compound	symmetry	system	method	remark	result	lab value
C	Fd-3m	-1.5% biaxial strain in the (001) plane	HSE06	-	calculated band gap 5.1 eV	C (diamond, Fd-3m): band gap 5.47 eV (undoped)
magnetite (Fe3O4)	Fd-3m	+1.6% biaxial strain in the (001) plane, other dimensions held	PBE	doubtful: the average over energy may be far from the value at the Fermi level itself, and can even change the other way	spin polarisation near the Fermi level -72.87 %	-
orthorhombic MgCdF4	Cmmm, No. 65	-3% biaxial strain in the (010) plane	LDA	-	energy relative to the unstrained cell 21.30 meV/atom; mean in-plane stress, positive in tension -9.617 GPa	-
WRe7	Pmmm	-	LDA	-	calculated band gap 0.0 eV	-